Simulation summary

formula	system	theory	remark	result
reaction Ni(iPr-amd)* → Ni* + iPr-amd* on Ni-terminated δ-Ni2Si(100) (axes b < a < c)	iPr-amd: N,N'-diisopropylacetamidinate	rev-vdW-DF2	this method puts whole depositions too far uphill	ΔrE for separately adsorbed species 0.05 eV
reaction Al(CH3CH(CH2)CH3)(iPr-amd)* → Al(iPr-amd)* + CH3CH(CH2)CH3* on Al-terminated θ-CuAl2(001)	iPr-amd: N,N'-diisopropylacetamidinate	harmonic transition-state theory on optB88-vdW//rev-vdW-DF2	the same calculation in rev-vdW-DF2 missed its lab check on barriers; the saddle has no imaginary mode on a rigid slab	base-10 logarithm of the forward reaction rate constant in s⁻¹ at 200 °C 3.1; base-10 logarithm of the forward reaction rate constant in s⁻¹ at 300 °C 4.8; base-10 logarithm of the forward reaction rate constant in s⁻¹ at 400 °C 6.0; log10 kb (s⁻¹ per site, unit coverages) at 300 °C 7.9